Calculated properties

With HSE06 on r2SCAN geometries, we obtain for an O atom (bonded to 2 In, 1 Ga and 1 Zn; 3.57 Å from the defect) at an O vacancy holding one H (charge -1; as H on metal; the missing O was bonded to 3 In and 1 Ga; nearest metals Zn at 1.4 Å, In at 1.8 Å, In at 2.3 Å, Ga at 3.0 Å and Ga at 3.5 Å) in amorphous InGaZnO4 with a low mass density of 5.53 g cm⁻³ (remark: such values missed their lab check; a learned potential made the glass; metals trap two of the electrons, and in HSE06 such forms are almost never as stable as charge +1; includes a lasting rearrangement of the glass) a ¹⁷O NMR quadrupolar coupling parameter C_Q of -1.82 MHz.